Computed values

amorphous InGaZnO4, reaction In-O + NH3 → In-NH2 + H-O of one molecule with one In-O bond, at one 2.09 Å bond picked for a low transition state, with the attacked In bonded to 5 O, and the leaving O to 1 Zn and 2 In at angles of 93° and 132° to the bond, with the molecule beside it, before it reacts by r²SCAN+rVV10 (remark: a learned potential made the glass; other bonds change too) → internuclear distance r between the attacked indium and the leaving oxygen 5.12 Å, In–N distance (attacked atom to the molecule's N) 2.21 Å, d(N_molecule–H_transferred) 1.02 Å, distance of the transferred hydrogen atom from the leaving oxygen atom 2.94 Å